1. layered LiRhO₂ (11-20) surface, thickness t = 7.6 Å: vdW-DF2 (remark: doubtful: it includes the strain energy of another functional's geometry) surface formation energy 1.97 J/m2
2. AgAuTa2S6 in C2/m: r²SCAN volume 18.7 Å3/atom
3. AgAuS in P2₁/m, arsenic-for-sulfur substitution (As(S)), 1 of 12 replaced: SG4 (remark: doubtful: it includes the strain energy of another functional's geometry) substitution energy 0.97 eV
4. Ti₄Pd₄Zn in I4/mmm: HSE near-Fermi-level density of states (DOS, window half-width ≈ 0.4 eV) 0.601 states/eV per atom
5. TaNb₃C₂N₂ in P-6m2: PET-OMat-S (machine-learned potential) lowest ω_opt(Γ) (< 0 if imaginary) 95.44 cm-1
6. rhombohedral Mn₅Al₈, magnesium-for-aluminum substitution (Mg(Al)) (next to 9 Al and 3 Mn), 1 of 16 replaced: AM05 near-Fermi-level density of states (DOS, window half-width ≈ 0.4 eV) 0.750 states/eV per atom, spin polarization near the Fermi level -12.07 %, net spin magnetization integrated over the cell 23.75 μB, maximum site-projected spin moment 2.737 μB
7. K2CdGeSe4 in I-42m: DFT-LDA (remark: doubtful: it includes the strain energy of another functional's geometry) ΔHf -0.78 eV atom⁻¹
8. Ti2Pd3Ag in P4mm, Pt substituting for Ag, 1 in 4: DFT-LDA near-Fermi-level density of states (DOS, window half-width ≈ 0.4 eV) 0.580 states/eV per atom
9. Pd₃In (311) surface in Pm-3m, thickness t = 3.6 Å: r2SCAN+SOC E_vac − EF 4.60 eV
10. HfPo (001) surface in Fm-3m, thickness t = 11.9 Å: GGA-PBEsol surface formation energy -1.02 J/m2
11. rock-salt HfN in Fm-3m, Mg substituting for Hf, 1 in 27: r2SCAN+SOC (remark: doubtful) substitution energy 0.64 eV
12. Mg₂MnPd₃ in P-3m1: GGA-PBEsol (remark: not the ground state) lattice parameter a 4.401 Å, cell parameter along the c axis 10.78 Å, ρ_calc 7.767 g/cm3, mean NN distance 2.671 Å, min. internuclear distance 2.657 Å
13. ZrMo2VS8 in Pmm2, Cl substituting for S (next to 2 Mo and 1 V), 1 in 16: r2SCAN+rVV10+SOC near-Fermi-level density of states (DOS, window half-width ≈ 0.4 eV) 0.400 states/eV per atom
14. Hf₃Ti₃Ge₂Si (10-10) surface in P-62m, thickness t = 12.1 Å: r²SCAN mean NN distance 2.636 Å, film thickness measured between the outermost atomic centers 10.51 Å, min. internuclear distance 2.514 Å
15. Mg2Sc2Co in I4/mmm, (101) surface, 12.3 Å film: DFT-LDA near-Fermi-level density of states (DOS, window half-width ≈ 0.2 eV) 0.766 states/eV per atom, spin polarization near the Fermi level 1.97 %, maximum site-projected spin moment 0.531 μB
16. Ba₆Pt₂Au in P-31m: vdW-DF-cx near-Fermi-level density of states (DOS, window half-width ≈ 0.4 eV) 0.546 states/eV per atom
17. Ba₂SnPbOs₂O₁₂ in C2: DFT-LDA magnetization M 0.02 μB per atom
18. Ga₄SeS₃ in P-6m2, zinc-for-gallium substitution (Zn(Ga)) (site 4 of 4), 1 of 24 replaced: HSE06+D3(BJ) calculated largest gap near EF 1.696 eV, calculated energy of the lowest unoccupied state relative to the highest occupied state 0.000 eV, maximum site-projected spin moment 0.119 μB
19. TaWGe in P-62m: PET-OMat-S (machine-learned potential) K0 222 GPa
20. tristrontium dibismuthide in R-3c: r²SCAN lattice parameter a 8.566 Å, cell parameter along the c axis 21.90 Å
21. Fr2NaAsBr6 in Fm-3m, (110) surface, 7.8 Å film: GAM conduction band minimum below the vacuum level 3.05 eV
22. InBP2 in R3m, (11-20) surface, 7.3 Å film: GGA-PBEsol conduction band minimum below the vacuum level 4.33 eV
23. La₂SnI₂ in P-3m1, 2D form, thickness of 3 layers: HSEsol conduction band minimum below the vacuum level 4.25 eV
24. CoPtPdNi in I-4m2: EAM (force field) K0 211 GPa